{"formula": "pristine Mo(110)", "case": "surface Mo atom (bonded to H and 10 Mo; level with the adsorbate-free surface's top heavy atom; one of 3 alike) beside the adsorbed product of the step aniline → NHPh* + H* (aniline dissociates at a bond to H), coverage 0.89 per nm²", "xc": "RPBE ΔSCF on r²SCAN+rVV10 geometries", "remark": "its lab check passed, but had no case like this; the product may have lower forms", "Mo 3d5/2 binding energy (referenced to the Fermi level, calibrated to one measured line) [eV]": 227.72, "EB(Mo 3d5/2) − EB(substrate Mo 3d5/2) [eV]": -0.18}
{"formula": "gas-phase reaction Mo(PhEt)(CO)3 → Mo(CO)3 + PhEt", "case": "PhEt: ethylbenzene", "xc": "PBE0-D3(BJ)", "shortest Mo-C distance to the leaving ligand in the reactant [Å]": 2.324, "d_max(Mo-C) to the leaving ligand in the reactant [Å]": 2.358, "summed Wiberg-Mayer bond order to the departing ligand": 1.43, "q_Bader(LG), reactant (LG = leaving group) [e]": -0.18, "De (frozen fragment geometries) [kJ mol⁻¹]": 293}
{"formula": "gallium zinc oxide (amorphous, 5 Ga per 1 Zn)", "case": "O atom (bonded to 2 Ga and 1 Zn; to 1 Ga and 2 Zn without the defect; 3.75 Å from the defect) at interstitial H (charge +1; as a hydroxyl; nearest metals Ga at 2.4 Å, Ga at 2.6 Å, Ga at 2.6 Å, Ga at 2.8 Å and Ga at 3.4 Å)", "xc": "DFT-r2SCAN", "remark": "not checked against measurements; a learned potential made the glass; includes a lasting rearrangement of the glass; without the cell's charged background, about 0.2 eV higher per unit of positive charge; with the core hole its sign may differ", "initial-state O 1s core-level binding energy shift relative to the O average in the defect-free film [eV]": 0.00, "O 1s binding energy shift without final-state effects, relative to the same atom in the absence of the defect [eV]": 0.78}
{"formula": "nucleophilic cleavage by F⁻ of the Si–N bond in the Si(NH2)(OH)2-NHSiH3 cluster model of Si3N4 in aqueous media", "case": "3 further explicit waters, etchant at 1 mol/L, associative path", "xc": "LC-ωPBE-D3(BJ)/SMD//B3LYP-D4", "remark": "this method missed its lab check; ωB97M-V's Si-N barriers are far below those from measured etch rates", "free energy of activation ΔG_act (25 °C, max. rise from reactants or any prior minimum) [kJ mol⁻¹]": 72.6, "base-10 logarithm of the per-bond Eyring rate in s⁻¹ at 25 °C and an etchant concentration of 1 mol L⁻¹": 0.1}
{"formula": "Ge (Fd-3m) with P on 3.12% of the Ge sites (1.4×10²¹ cm⁻³)", "case": "periodic array of neutral dopants, at the undoped r2SCAN lattice, no spin-orbit coupling, conduction band edge taken at L", "xc": "LAK on r²SCAN geometries", "remark": "not checked against measurements; the sampled k-points may miss some valleys", "Fermi energy measured from the bottom of the conduction band in the dopant-free host with as many added electrons and a uniform neutralizing background [eV]": 0.483}
{"formula": "low-density amorphous structure of InGaZnO4 at 5.53 grams per cubic centimetre", "case": "O atom (neighbours In at 2.10 Å (which has 5 O), In at 2.17 Å (5 O), In at 2.26 Å (6 O), In at 2.35 Å (6 O); 2.31 Å from the defect) at an O vacancy (charge +2; the missing O was bonded to 2 In and 2 Ga; nearest metals In at 2.3 Å, Ga at 2.5 Å, In at 2.6 Å, Ga at 3.0 Å and Ga at 3.3 Å)", "xc": "DFT-r2SCAN", "remark": "not checked against measurements; a learned potential made the glass; without the cell's charged background, about 0.2 eV higher per unit of positive charge; with the core hole its sign may differ", "initial-state O 1s core-level binding energy shift relative to the O average in the defect-free film [eV]": 0.66, "O 1s binding energy shift without final-state effects, relative to the same atom in the absence of the defect [eV]": 0.61}
{"formula": "amorphous SiO2 with 4.1 OH per nm²", "case": "C atom (in C3H7Cl2Si; bonded to 2 H and 2 C) of the adsorbed product of the step O-H* + Si(nPr)Cl3 → O-Si(nPr)Cl2* + HCl, coverage 0.69 per nm²", "xc": "HSE06 ΔSCF on r²SCAN+rVV10 geometries", "remark": "its lab check passed, but had no case like this; one small patch, and a learned potential made the glass; the surface is metastable, as it has a lower form; the product may have lower forms", "carbon 1s ionisation energy referred to the adsorbate-free surface's vacuum level after calibration against a single measured line [eV]": 290.51}
{"formula": "PtAl2", "sg": "Fm-3m, cubic", "case": "Al on Pt's site paired with one Pt vacancy", "xc": "r²SCAN + transition-state theory with r²SCAN vibrations", "remark": "this method missed its lab check on diffusion in compounds; a lower path may exist", "log10 Dd (Dd in cm²/s, diffusivity of the defect itself, T = 300 °C)": -22.9}